First-principles data

Crystal, Symmetry, System, Functional, Remark, Result
RuWO5, Pmma, "neutral F interstitial, 28-atom cell, from the pure elements", DFT-r2SCAN, -, energy of formation -0.44 eV
Sr2RuCo3Ge4 (strontium ruthenium cobalt germanide), C222, -, SOGGA11, -, density of states within about 0.4 eV of the Fermi energy 0.634 states/eV per atom
CaRh2GaGe, P4/nmm, -, PET-OMAD-S (machine-learned potential), -, compression modulus 120 GPa
SrIn2I4 (strontium indium iodide), C2/m, -, DFT-HSE06, -, shortest interatomic distance 3.245 Å
RuTlF6 (ruthenium thallium fluoride), R-3m, "(11-20) slab, 7.7 Å thick", DFT-PBEsol, -, ionization potential 7.72 eV
spinel GeCu2O4, I4_1/amd, "Mn substitutional on Cu, 1 of 8 replaced", PBEsol+DMFT, not the ground state, long-time d-shell moment in the paramagnet (maximum over sites) 4.690 μ_B; maximum equal-time d-shell moment 4.720 μ_B
Mn-Fe-Ni compound Mn2FeNi, I-4m2, "Co substitutional on Mn (site 1 of 2), 1 of 16 replaced", DFT-PBEsol, doubtful: it relaxed to a cell whose proportions differ from the given one's by over 8%, density of states within about 0.4 eV of the Fermi energy 1.028 states/eV per atom; spin polarization P close to the Fermi level -4.70 %; total spin magnetic moment of the cell 15.82 μ_B; largest atomic spin magnetic moment 2.095 μ_B
La-Y-In compound LaY3In2, Pmc2_1, -, MACE-MPA-0 (machine-learned potential), without LO-TO splitting, highest-frequency Γ mode without LO–TO splitting 139 cm^-1
La3ZnN (lanthanum zinc nitride), R-3c, -, DFT-r2SCAN, -, lattice constant a 7.130 Å; unit cell dimension c 17.61 Å; theoretical density 6.374 g cm⁻³; mean nearest-neighbour distance 2.674 Å; shortest interatomic distance 2.578 Å
Ru-Ni-Cu-Al compound RuNiCu4Al6, P4mm, "neutral Ru-on-Cu antisite (site 2 of 4), supercell size: 48 atoms", DFT-PBEsol, -, density of states within about 0.4 eV of the Fermi energy 0.263 states/eV per atom
Zn4S2SeTe, P3m1, -, DFT-r2SCAN, -, lattice constant a 3.986 Å; unit cell dimension c 26.19 Å
ZrVB4 (zirconium vanadium boride), P6/mmm, "Y substitutional on Zr, 1 of 4 replaced", DFT-PBEsol, -, power reflection coefficient at 589 nm 50.83 %; RI at 589 nm 2.906; optical constant k at λ = 589 nm 2.895; RI at 193 nm 2.305; optical constant k at λ = 193 nm 1.758
CdZn5Se4S2, P31m, -, Stillinger-Weber (force field), -, C44 31.58 GPa; highest zone-center phonon frequency of the computed cell 432.2 cm^-1; ν_VRH 0.308; aggregate compressional wave velocity V_P 5.027 km s⁻¹; transverse wave speed c_T in a polycrystalline solid 2.648 km s⁻¹; elastic-constant Debye temperature T_D 312.0 K
(1 0 0)-oriented Nb3AsP2 surface, Fdd2, 3.6 Å thick, DFT-PBEsol, -, electron affinity χ 4.40 eV
Co-Cu compound Co2Cu5, Immm, -, MEAM (force field), -, mean atomic volume 11.8 A^3/atom
Ti-Ru-Zn compound Ti5Ru4Zn, P4/mmm, -, PET-OMat-S (machine-learned potential), -, lowest zone-center optical phonon frequency (negative if imaginary) 68.94 cm^-1